{"compound": "ordered Sc0.125Al0.875N", "space_group": "Cm", "system": "Co_Al, chemically ordered alloy, 2a site, 4 N neighbors, mean bond length 1.91 Å", "method": "DFT (r2SCAN)", "shortest Co–N bond length, q = +1 [Å]": 1.87, "off-center distance of the Co dopant, charge state +1 [Å]": 0.03, "shortest Co–N bond length, q = 0 [Å]": 1.92, "off-center distance of the Co dopant, charge state 0 [Å]": 0.02, "shortest Co–N bond length, q = -1 [Å]": 2.00, "off-center distance of the Co dopant, charge state -1 [Å]": 0.06}
{"compound": "ordered In0.125Al0.875N", "space_group": "Cm", "system": "Co_Al, chemically ordered alloy, 4b site, 4 N neighbors, mean bond length 1.89 Å", "method": "DFT (r2SCAN)", "remark": "this charge state isn't settled", "shortest Co–N bond length, q = +1 [Å]": 1.87, "off-center distance of the Co dopant, charge state +1 [Å]": 0.02}
{"compound": "GaN", "system": "Co_i", "method": "hybrid DFT (HSE06)", "shortest Co–N bond length, q = +2 [Å]": 2.00, "shortest Co–N bond length, q = +1 [Å]": 2.12}
{"compound": "ordered Ga0.125Al0.875N", "space_group": "Cm", "system": "Co_Ga, chemically ordered alloy", "method": "DFT (r2SCAN)", "shortest Co–N bond length, q = +2 [Å]": 1.81, "off-center distance of the Co dopant, charge state +2 [Å]": 0.01, "shortest Co–N bond length, q = 0 [Å]": 1.94, "off-center distance of the Co dopant, charge state 0 [Å]": 0.01, "shortest Co–N bond length, q = -1 [Å]": 2.01, "off-center distance of the Co dopant, charge state -1 [Å]": 0.02}
{"compound": "BN", "space_group": "F-43m", "system": "Co on B's site", "method": "DFT (r2SCAN)", "shortest Co–N bond length, q = 0 [Å]": 1.76, "off-center distance of the Co dopant, charge state 0 [Å]": 0.01, "shortest Co–N bond length, q = -1 [Å]": 1.81, "off-center distance of the Co dopant, charge state -1 [Å]": 0.00}
{"compound": "Ta3N5", "space_group": "Cmcm", "system": "interstitial Co", "method": "hybrid DFT (HSE06)", "shortest Co–N bond length, q = +2 [Å]": 2.20, "shortest Co–N bond length, q = +1 [Å]": 2.02}